DFT results

Formula; Case; Functional; Remark; Mean length of the bonds involved in the stretch [angstrom]
OH-terminated α-cristobalite SiO2(101) with 4.9 single Si-OH groups per nm²; band of the antisymmetric Si-O stretch of O bonded to La and two Si (one mode per cell) at the reacting site after the step La-O-H* + Hf(NMe2)4 → La-O-Hf(NMe2)3* + HNMe2 (earlier: LaCp3 binds at O-H and loses Cp as CpH, then H2O replaces the grafted group's Cp with OH, releasing CpH (twice)), supercell cross-section 1.6 nm²; rev-vdW-DF2; "other bonds also changed, which the equation doesn't show; the product may have lower forms"; 1.648